DFT results

| compound | symmetry | system | experiment | theory | remark | result |
|---|---|---|---|---|---|---|
| ZrO<sub>2</sub> (zirconium(IV) oxide) | #62 | (010) surface plane, 3.4-Å-thick slab | bulk ZrO2 (phase not stated): band gap = 5.8 eV | PBE0@PBE | - | calculated band gap E<sub>g</sub> 7.11 eV |
| GaAl2N2As | I-4m2 | (100) surface, 10.1 Å film | - | r2SCAN meta-GGA | doubtful: it includes the strain energy of another functional's geometry | surface formation energy 0.84 J/m² |
| α-NaH<sub>2</sub>N | - | neutral Na<sub>i</sub>, vs. pure elements, 32 atoms/cell | - | AM05 | doubtful: it includes the strain energy of another functional's geometry | energy of formation 1.03 eV |
| As2 Ga5 P3(100) | #119 | 7.9-Å-thick slab | - | PBE+D4 | - | ionization potential (IP) 5.20 eV |
| ilmenite-type zinc metatitanate(0001) | #148 | 4.7-Å-thick slab | - | rigid-ion Morse (force field) | doubtful | surface formation energy 0.93 J/m² |
| MgCl<sub>2</sub> (anhydrous magnesium chloride) | #51 | 2D form, 1L nanosheet | - | HSE06 hybrid DFT | - | CBM depth below vacuum 2.47 eV |
| Pb2 W1(0001) | #180 | 5.0-Å-thick slab | - | DFT (PBEsol) | - | DOS within ~0.2 eV of E<sub>F</sub> 0.984 states/eV per atom |
| Pd1 Se6 Ta2 | #12 | neutral V<sub>Se</sub> (site 3 of 3), vs. pure elements, 27 atoms/cell | - | rev-vdW-DF2 | - | energy of formation 2.73 eV |
| demicheleite-(Cl) (bismuth thiochloride) | - | Mg<sub>Bi</sub>, 1 in every 8 substituted | undoped BiSCl (SbSI type, Pnma): band gap = 1.89 eV | PBE+D3(BJ) | - | calculated widest DOS gap near the Fermi level E<sub>F</sub> 1.595 eV; calculated energy gap between occupied and unoccupied states 0.000 eV |
| Cr3 Ge1 N1(100) | #113 | 5.3-Å-thick slab | - | DFT (PBE) | doubtful | surface formation energy 1.77 J/m² |
| TaW6Mo | R-3m | neutral Mo vacancy, 32-atom cell, from the pure elements | - | BLYP | doubtful: it includes the strain energy of another functional's geometry | energy of formation 2.77 eV |
| SnSi4C3Ge2 | Cm | B substituting for C (site 1 of 3), 11.1% B | - | DFT (PBE) | - | a 13.04 angstrom; b-axis length 3.186 angstrom; lattice constant c 9.369 angstrom; average distance from the dopant site to its 3 nearest neighbors 1.966 angstrom; ΔV/V (per-atom volumes) 1.457 % |